tetragonal Al2SiTe (I-42d), (110)-oriented surface, 14.7-Å-thick slab | DFT-PBEsol | surface energy: 0.71 J/m^2
InSn5Ge6Si4 (P1), middle pair | CHGNet 0.3.0 (machine-learned potential) (remark: doubtful: it relaxed to a cell whose proportions differ from the given one's by over 8%) | E(pair) − E(isolated defects): 0.099 eV
Mg3La4 (Cmmm), Sn substituting for Mg, 1 in 12 | DFT-PBEsol | DOS near E_F (about ±0.4 eV): 1.332 states/eV per atom
trigonal CaMg2S3 (P-3m1), (11-20)-oriented surface, 9.4-Å-thick slab | DFT-r2SCAN | conduction band minimum below the vacuum level: 2.43 eV
CuAlSe2 (P42/m), neutral Se vacancy, 32-atom cell, from the pure elements | DFT-r2SCAN | formation energy: 2.58 eV
trigonal PbCd2STe2 (P3m1), (11-20)-oriented surface, 9.3-Å-thick slab | sX-LDA | computed E_gap: 1.99 eV
cubic Cu12AlGe3 (Im-3m) | PET-OMAD-S (machine-learned potential) | isotropic shear modulus μ (Hill approximation): 38.20 GPa | Young's modulus E in the Hill approximation: 104.2 GPa | largest normal-mode wavenumber at the simulation cell's Brillouin-zone center: 288.2 cm-1 | mixing energy relative to Cu3Ge and Cu3Al in the Pm-3m structure: -0.366 meV atom⁻¹ | polycrystalline Poisson's ratio ν (Hill average): 0.363 | longitudinal wave speed c_L in a polycrystal: 4.549 km s⁻¹
monoclinic FeIr5 (Cm), (010)-oriented surface, 6.8-Å-thick slab | DFT-PBEsol | computed E_gap: 0.00 eV
monoclinic FeHgO (C2/m), (100)-oriented surface, 4.3-Å-thick slab | MGGAC (remark: doubtful) | conduction band minimum below the vacuum level: 4.62 eV
V6Co5Ir (Immm) | PET-OMat-S (machine-learned potential) | cell volume per atom: 12.5 A^3/atom
monoclinic CaAu8Al4 (C2/m), point defect In_Al, substituted fraction x = 1/8 | DFT-HSE06 | DOS near E_F (about ±0.4 eV): 0.264 states/eV per atom
cubic Cs2AgIrCl6 (Fm-3m) | DFT-r2SCAN | formation energy from the elements: -1.37 eV per atom
rhombohedral CsNaPb2Br6 (R3), neutral point defect V_Na, 40-atom cell, chemical potentials of the pure elements | MACE-MPA-0 (machine-learned potential) | formation energy: 2.91 eV
AgIn8 (I4/mmm) | r²SCAN+SOC | formation energy from the elements: 0.02 eV per atom
tetragonal TaNbIn (I4mm), neutral point defect V_In, 27-atom cell, chemical potentials of the pure elements | DFT-HSE06 (remark: doubtful: it includes the strain energy of another functional's geometry) | formation energy: 3.54 eV
trigonal SnPtS4 (P-3m1), neutral point defect Sn_i, 36-atom cell, chemical potentials of the pure elements | rev-vdW-DF2 (remark: doubtful) | formation energy: 0.77 eV
rhombohedral SrMgPd2 (R-3m) | PET-MAD-S 1.6 (machine-learned potential) | isotropic shear modulus μ (Hill approximation): 25.22 GPa | Young's modulus E in the Hill approximation: 64.56 GPa | c11: 97.72 GPa | c12: 38.86 GPa | c13: 25.00 GPa | c33: 74.36 GPa
tetragonal Zr4RuRh (P4/mmm) | DFT-PBEsol | DOS near E_F (about ±0.4 eV): 0.863 states/eV per atom
trigonal Ta2W (P-3m1), (10-11)-oriented surface, 9.2-Å-thick slab | TM | DOS near E_F (about ±0.2 eV): 1.019 states/eV per atom
TiS2 (I41/amd), Pd substituting for Ti, 1 in 8 | DFT-r2SCAN (remark: doubtful: it includes the strain energy of another functional's geometry) | substitutional energy: 4.22 eV
monoclinic B3NPAs (Cm), (010)-oriented surface, 4.4-Å-thick slab | SG4 | conduction band minimum below the vacuum level: 4.85 eV
delafossite silver indium oxide (R-3m), point defect Hf_Ag, substituted fraction x = 1/7 | DFT-PBEsol (remark: doubtful: differences from other cells or methods may come from unequal k-meshes, smearings or other settings) | largest atomic spin magnetic moment: 0.052 μB
rhombohedral Ti2CuAl4 (R3m), (11-20)-oriented surface, 4.2-Å-thick slab | DFT-PBEsol (remark: doubtful: the cells may differ in a second way, such as a distortion that only some of them made, so their differences needn't come from the stated change) | surface energy: 1.50 J/m^2
monoclinic Hf3C2O (C2/m), (100)-oriented surface, 14.6-Å-thick slab | DFT-r2SCAN | DOS near E_F (about ±0.2 eV): 0.372 states/eV per atom
tetragonal CaLa5S8 (I-4), neutral point defect S_i, supercell size: 28 atoms | DFT-r2SCAN | greatest distance moved by any host atom: 0.389 Å
tetragonal W2SO5 (P4mm) | DFT-HSE06 (remark: doubtful: the cell and its end members may not have kept one structure) | mixing energy relative to WO3 and WS3 in the P4/nmm structure: 9.751 meV atom⁻¹
monoclinic Pd3Ni2 (C2/c) | MEAM (force field) | wavenumber of the lowest-lying optical phonon at the Brillouin zone centre (negative if imaginary): 88.01 cm-1
cubic Ba2Au (Fd-3m), (001)-oriented surface, 9.9-Å-thick slab | DFT-PBEsol | work function φ: 2.49 eV
Ca4FePtO8 (Cmmm) | DFT-r2SCAN | cell volume per atom: 12.4 A^3/atom
monoclinic LaZnHfAs3 (P2_1/m), neutral point defect Zn_i, 24-atom cell, chemical potentials of the pure elements | optB88-vdW (remark: doubtful: it includes the strain energy of another functional's geometry) | formation energy: 0.75 eV
monoclinic BaCaZn (C2/m) | PET-OMAD-S (machine-learned potential) | cell volume per atom: 36.9 A^3/atom
orthorhombic Mg2Ir3Zn3 (Amm2), (010)-oriented surface, 11.8-Å-thick slab | DFT-PBEsol | DOS near E_F (about ±0.2 eV): 0.546 states/eV per atom